DFT results

Formula & Symmetry & Theory & Energy gain ΔE of the lowest spin order identified, collinear or noncollinear, vs. the candidate's own order [meV per magnetic atom] & Stabilisation energy of non-collinear magnetic order at fixed crystal structure [meV per magnetic atom] & Noncollinear stabilization energy relative to the most stable collinear configuration [meV per magnetic atom] & Noncoplanar stabilization energy relative to the most stable coplanar or collinear spin configuration [meV per magnetic atom] & Stabilisation of the most favourable collinear or non-collinear magnetic structure with respect to FM [meV per magnetic atom] & Magnetisation μ₀M with spins free to rotate [T] \\
\hline
BaFe2O4 & Cmc21 & r2SCAN+U & 0.0 & 0.0 & 0.0 & 0.0 & 313 & 0.00 \\
ordered Na0.5Li0.5FeSi2O6 & C2 & r2SCAN+U & 0.0 & 0.0 & 0.0 & 0.0 & 7 & 0.00 \\